Computed values

Task: estimate the r²SCAN+rVV10 result for the reaction Na-O + H2 → Na-H + H-O of one molecule with one Na-O bond in vitreous Na2Si2O5 (at one 2.41 Å bond picked for a low transition state, with the attacked Na bonded to 4 O, and the leaving O to 1 Si and 4 Na at angles of 76°, 89°, 112° and 137° to the bond, with the molecule beside it, before it reacts) (remark: a learned potential made the glass).
Answer: Bader charge on Na at the site of attack 0.88 e, partial charge (Bader) on the leaving O -1.63 e, atoms-in-molecules (AIM) net charge of the molecule's attacking hydrogen 0.00 e and AIM charge on the hydrogen atom being transferred -0.03 e